- ScAl3O6 (scandium aluminum oxide) (#146), neutral O monovacancy (site 1 of 2), 40-site supercell, all Δμ = 0 relative to the elemental phases: r2SCAN+rVV10 formation enthalpy 7.44 eV
- hexagonal ZnTe (#186), neutral Te monovacancy, Zn-rich case, periodic cell with 36 atoms: DFT-PBE (remark: doubtful: it includes the strain energy of another functional's geometry) formation enthalpy 1.78 eV
- Cr (Im-3m), neutral H interstitial, 32-atom cell, from the pure elements: rev-vdW-DF2 (remark: doubtful: it includes the strain energy of another functional's geometry) formation enthalpy 0.72 eV
- ordered Sn0.25Si0.75 (#156), neutral Sn monovacancy, Si-rich case, periodic cell with 36 atoms: DFT-PBE (remark: doubtful: it includes the strain energy of another functional's geometry) formation enthalpy 2.33 eV
- BaAgBi intermetallic (#194), neutral Ag monovacancy, 24-site supercell, all Δμ = 0 relative to the elemental phases: PET-OMat-S (machine-learned potential) formation enthalpy 0.20 eV
- NaCdSb (sodium cadmium antimonide) (#62), neutral Na monovacancy, 24-site supercell, all Δμ = 0 relative to the elemental phases: MACE-MPA-0+D3(BJ) (machine-learned potential) formation enthalpy 1.40 eV
- SnSi2CGe2 (#156), neutral antisite Si on the Ge sublattice (next to 4 Si), 24-site supercell, all Δμ = 0 relative to the elemental phases: DFT-PBEsol formation enthalpy -0.08 eV
- Bi2O2Se (#139), neutral native O interstitial, 25-site supercell, all Δμ = 0 relative to the elemental phases: DFT-PBE formation enthalpy -0.42 eV